{"formula": "ZnS", "sg": "P6222", "xc": "r2SCAN+rVV10", "phonon thermal conductivity κ_ph in the direction where it is highest, from the Boltzmann equation with r2SCAN at 300 K [W/(m K)]": 8.09}
{"formula": "BiSbTe₃", "sg": "R3m", "xc": "r2SCAN+rVV10", "phonon thermal conductivity κ_ph in the direction where it is highest, from the Boltzmann equation with r2SCAN at 300 K [W/(m K)]": 1.85}
{"formula": "antimony trisulfide", "sg": "P2₁/c", "xc": "r2SCAN+rVV10", "phonon thermal conductivity κ_ph in the direction where it is highest, from the Boltzmann equation with r2SCAN at 300 K [W/(m K)]": 3.11}
{"formula": "ilmenite-type zinc metatitanate", "sg": "R3̄", "xc": "DFT (r2SCAN)", "phonon thermal conductivity κ_ph in the direction where it is highest, from the Boltzmann equation with r2SCAN at 300 K [W/(m K)]": 6.45}